SbVS4 in P-6m2, Ti substituting for V, 1 in 4 by PBE+D3(BJ) (remark: doubtful) -> net spin magnetization integrated over the cell 3.262 μ_B, maximum site-projected spin moment 0.966 μ_B
(11-20)-oriented Au2CuSn3 surface in No. 167, 11.1 Å slab by GGA-PBE -> work function 4.16 eV
Ge2N2O in Cmc21, (010) surface, 8.8 Å film by HSE06@PBE -> calculated VBM–CBM gap 2.90 eV
Al2FeCo3 in No. 164 by MACE-MPA-0 (machine-learned potential) -> heat of formation -0.40 eV/atom
(100)-oriented HfTiSi2 surface in No. 31, 3.7 Å slab by revPBE (remark: doubtful: it includes the strain energy of another functional's geometry) -> specific surface energy 1.86 J/m²
(110)-oriented ZrTiSi4 surface in No. 12, 7.0 Å slab by GGA-PBEsol -> average DOS within approximately ±0.2 eV of the Fermi level 0.468 states/eV per atom
delta-molybdenum mononitride in No. 186, neutral interstitial N, in the nitrogen-rich limit, using a cell of 32 atoms by GGA-PBE -> E_form 6.92 eV
(100)-oriented IrPtGe2 surface in No. 31, 7.4 Å slab by r2SCAN meta-GGA -> work function 4.81 eV
PtCuAl3 in No. 164, neutral Cu-site vacancy, 30-atom cell, chemical potentials of the pure elements by LAK (remark: doubtful: it includes the strain energy of another functional's geometry) -> E_form 0.83 eV
KNaTiF6 in No. 216, Ba atom occupying a K lattice site, 1 out of 4 by GGA-PBE -> lattice parameter along the a axis 8.427 Å, doped-site bond distance d_avg, averaged over the 12 nearest neighbours 2.885 Å, relative change in volume per atom 0.413 %
Sn3S5Se in No. 156, P atom occupying a Se lattice site, 1 out of 4 by PBEsol+D3 (remark: doubtful: the moment doesn't fit the electron count, so bands are partly filled on this k-mesh) -> calculated maximum gap around the Fermi energy 0.412 eV, calculated energy gap between occupied and unoccupied states 0.000 eV
(11-20)-oriented In2AlP3 surface in No. 156, 8.2 Å slab by PET-OMat-S (machine-learned potential) -> specific surface energy 0.62 J/m²
TaWMoRu in No. 216, neutral Ta-site vacancy, supercell size: 32 atoms by GGA-PBEsol -> average DOS within approximately ±0.4 eV of the Fermi level 0.575 states/eV per atom
LiInO2 (lithium indium oxide) in No. 141, (100) surface, 10.8 Å slab by GGA-PBEsol -> average nearest-neighbor distance 2.141 Å, film thickness t from the outermost nuclear positions 8.890 Å, shortest nearest-neighbor distance 2.105 Å
(001)-oriented Co2Pd surface in No. 71, 15.8 Å slab by GGA-PBEsol -> specific surface energy 2.77 J/m²
(100)-oriented Cs2Se3 surface in No. 36, 12.2 Å slab by GGA-PBEsol -> calculated lowest direct band-gap energy E_dir 0.838 eV